DFT results

formula & case & theory & remark & ΔE$_f$ w.r.t. 0.75 BaZrO$_3$ + 0.25 BaSnO$_3$ (both perovskite) [meV per formula unit] \\
\hline
perovskite (BaZrO$_3$)_8 containing 2 substitutional Sn at Zr positions & single quasirandom atomic arrangement, relaxed to σ$_{ij}$ = 0 & r2SCAN+rVV10 & not checked against measurements & -41.8 \\